{"formula": "TaN (tantalum(III) nitride)", "sg": "P-62m, No. 189", "case": "Al diffusion by exchange with a vacancy, substituting for Ta, as a complex with a vacant Ta site", "xc": "DFT-r2SCAN", "Bader charge of Al in the lowest-energy configuration [e]": 2.51, "μ(Al) in the lowest-energy state [μB]": 0, "defect-induced volume change upon relaxation, lowest-energy state [Å^3]": -6.9, "minimum Al-N distance in the ground state [Å]": 2.11}
{"formula": "clean α-Al₂O₃(0001)", "case": "surface Al atom (bonded to 3 O, and to Cl of the adsorbate; 0.4 Å above the adsorbate-free surface's top heavy atom) beside reacted WOCl4 (split into Cl2OW (on Al and O) and 2 × Cl (on Al)), surface coverage 0.73 nm⁻²", "xc": "r2SCAN on r2SCAN+rVV10 geometries", "remark": "other products may be lower", "Q_Bader of Al (ground state) [e]": 2.46, "final-state partial charge on Al from Bader analysis, including the charge of the core hole [e]": 2.89}
{"formula": "AlN(0001) with 3/4 ML of F (1 ML = one per top-layer Al atom)", "case": "surface Al atom (bonded to F and 3 N; 1.8 Å below the adsorbate-free surface's top heavy atom) beside reacted ZnEt2 (split into C2H5Zn (on F) and C2H5 (on Al)), surface coverage 1.00 nm⁻²", "xc": "r2SCAN on r2SCAN+rVV10 geometries", "remark": "the slab has an unscreened polarization field; other products may be lower", "Q_Bader of Al (ground state) [e]": 2.43, "final-state partial charge on Al from Bader analysis, including the charge of the core hole [e]": 2.77}
{"formula": "hydroxylated (0001) surface of hexagonal La₂O₃ with 10.0 OH groups per nm²", "case": "Al atom (in C2H6Al; bonded to 2 C, and to 2 O of the surface) of the adsorbed product of the step O-H* + AlMe3 → O-AlMe2* + CH4, surface coverage 0.83 nm⁻²", "xc": "r2SCAN on r2SCAN+rVV10 geometries", "remark": "one of several forms of this termination; the surface is metastable, as it has a lower form; the product may have lower forms; a little less sure, as it converged slowly", "final-state partial charge on Al from Bader analysis, including the charge of the core hole [e]": 2.59, "Bader electrons gained by the adsorbate upon core-hole creation (overestimates the charge transfer)": 0.29}
{"formula": "β-Ga2O3", "sg": "C2/m", "case": "Al on Ga's site next to Ca on Ga's site, charge -1, on the Ga site with 6 O at 1.94 to 2.07 Å, atom: Al with 6 O at 1.82 to 2.00 Å, part of the defect", "xc": "DFT-r2SCAN", "QTAIM atomic charge of Al in the ground state [e]": 2.53}
{"formula": "α-cristobalite SiO2(101) with 4.9 single silanols per nm²", "case": "Al atom (bonded to 2 C and Cl, and to O of the surface) of intact adsorbed AlEt2Cl, coverage 0.61 per nm²", "xc": "r2SCAN on r2SCAN+rVV10 geometries", "Q_Bader of Al (ground state) [e]": 2.31, "final-state partial charge on Al from Bader analysis, including the charge of the core hole [e]": 2.40, "Bader electrons gained by the adsorbate upon core-hole creation (overestimates the charge transfer)": 0.13}
{"formula": "Pd₂Si (dipalladium silicide)", "sg": "P-62m, No. 189", "case": "diffusion of interstitial Al", "xc": "DFT-r2SCAN", "Bader charge of Al in the lowest-energy configuration [e]": 1.86, "μ(Al) in the lowest-energy state [μB]": 0, "defect-induced volume change upon relaxation, lowest-energy state [Å^3]": 16.3, "minimum Al-Pd distance in the ground state [Å]": 2.42, "minimum Al-Si distance in the ground state [Å]": 2.74}
{"formula": "m-zirconium(IV) oxide", "case": "Al–Ge complex (Al_Zr–Ge_Zr), charge -3, atom: Al with 6 O at 1.86 to 2.07 Å, part of the defect", "xc": "DFT-r2SCAN", "QTAIM atomic charge of Al in the ground state [e]": 2.53}
{"formula": "cubic scandium sesquioxide", "case": "Al–Zr complex (Al_Sc–Zr_Sc), charge +1, on the Sc site with 6 O at 2.12 Å and the Sc site with 6 O at 2.08 to 2.16 Å, atom: Al with 6 O at 1.94 to 2.01 Å, part of the defect", "xc": "DFT-r2SCAN", "QTAIM atomic charge of Al in the ground state [e]": 2.52}
{"formula": "dimer-reconstructed Si₀.₅Ge₀.₅(100) bearing OH on Si and H on Ge in all dimers, in an alternating left-right pattern along the row", "case": "Al atom (in C5H13AlO; bonded to 2 C and O, and to O of the surface) of reacted AlMe2(OiPr) (turned into C5H14AlO2 (with OH from the slab, on Si)), surface coverage 0.82 nm⁻²", "xc": "r2SCAN on r2SCAN+rVV10 geometries", "remark": "one random arrangement of the alloy; other products may be lower", "Q_Bader of Al (ground state) [e]": 2.37, "final-state partial charge on Al from Bader analysis, including the charge of the core hole [e]": 2.56, "Bader electrons gained by the adsorbate upon core-hole creation (overestimates the charge transfer)": 0.23}
{"formula": "interstitial Al in amorphous GeSe₂", "case": "q = +1 e, averaged over the simulation cells", "xc": "DFT-r2SCAN", "remark": "a learned potential made the glass; the guest binds to a flaw of the glass in some cells", "atoms-in-molecules charge of Al in the pre-migration state [e]": 2.23, "M_tot (initial state of migration) [μB]": 0.0, "closest-atom distance from Al at the starting site for migration [Å]": 2.36, "host strain energy at the start of the migration path [eV]": 2.51}